compound  space group  system  method  remark  d(vac–As) for the 4 As atoms closest to the vacancy [Å]
zinc-blende AlAs  F-43m  vacancy on Al's site, charge -3  r2SCAN  a lower structure may have been missed; this charge state may not be the stable one  2.25
zinc-blende InAs  F-43m  vacancy on In's site, charge -3  PBEsol  from a small supercell, whose images affect the defect strongly; a lower structure may have been missed; this charge state may not be the stable one  2.22